Simulation summary

| Compound | Space group | Case | experimental value | Method | Remark | Result |
|---|---|---|---|---|---|---|
| Ti2Pt2GeSi | R3m | (11-20) surface, 8.3 Å film | - | HSE03 | doubtful: the step to a band edge, which was taken from another method's bands, may not hold here | calculated band gap 0.26 eV |
| CHfNNb | R3m | V_N× center, 28-atom cell, chemical potentials of the pure elements | - | MACE-MPA-0 (machine-learned potential) | - | defect formation energy 2.57 eV |
| ordered Hf0.5Zr0.25Ti0.25N | C2/m | (010)-oriented surface, film thickness 7.9 Å | - | PBEsol | - | surface energy 2.97 J/m² |
| disilicon dinitride oxide | Cmc2_1 | (110)-oriented surface, film thickness 18.9 Å | - | PBE | - | surface energy 1.81 J/m² |
| ordered Sn0.2Ge0.8 | C2/m | Sn_Ge× center (site 2 of 4), supercell of 30 atoms | - | PBEsol | - | density of states within about 0.4 eV of the Fermi level 0.066 states/eV per atom |
| ordered GaP0.5Sb0.5 | P3m1 | (11-20)-oriented surface, film thickness 8.1 Å | - | LDA | - | ionization potential 5.09 eV |
| ordered W0.25Mo0.75S1.5Se0.5 | P3m1 | W_Mo× center (site 2 of 3), 36-atom cell, chemical potentials of the pure elements | - | PET-OMat-S+D3(BJ) (machine-learned potential) | - | defect formation energy 0.18 eV |
| In6AlGaP8 | P1 | - | - | PET-MAD-S 1.6 (machine-learned potential) | - | shear modulus (Hill average) 34.11 GPa; Young's modulus (Hill average) 87.62 GPa; highest zone-centre vibration of the computed cell 392.3 cm⁻¹; energy of mixing from In3GaP4 and In3AlP4 in the Cm structure 0.130 meV/atom; Poisson's ratio (Hill average) 0.284; Vickers hardness (empirical estimate) 5.150 GPa |
| zinc iron hafnium oxide (ZnFe2HfO6) | R3 | V_O× center (site 2 of 2), supercell of 40 atoms | - | PBEsol+U | - | net spin moment of the cell 0.000 μB; largest spin moment on one atom 4.119 μB |
| Mn6CuAlC2 | P4/mmm | Li substituting for Mn (site 1 of 3), 1 in 24 | - | PBEsol | - | lattice constant a 3.757 Å; lattice constant c 7.567 Å; mean distance from the doped site to its 2 nearest neighbours 1.889 Å; change in volume per atom -0.245 % |
| wurtzite cadmium sulfide | P6_3mc | (11-20)-oriented surface, film thickness 6.2 Å | bulk CdS (greenockite, P63mc): band gap 2.4 eV | GLLB-SC | - | calculated band gap 3.79 eV |
| AgCuIn4 intermetallic | I422 | Mg_Ag center, dopant: Mg, 12.5% | - | r2SCAN+D4 | doubtful | density of states within about 0.4 eV of the Fermi level 0.385 states/eV per atom |
| yttrium aluminum nitride (Y3AlN4) | R-3m | (11-20)-oriented surface, film thickness 8.3 Å | - | PET-OMat-S+D3(BJ) (machine-learned potential) | - | surface energy 2.30 J/m² |
| ordered Mg0.8Zn0.2O | C2/m | (100)-oriented surface, film thickness 17.2 Å | - | r2SCAN | - | surface energy 3.35 J/m² |
| As4BVZn2 | I-4 | - | - | PBE | - | calculated gap between filled and empty levels 0.000 eV |
| ε-FeSi-type nickel monosilicide | - | - | - | PBE | - | density of states within about 0.2 eV of the Fermi level 0.336 states/eV per atom |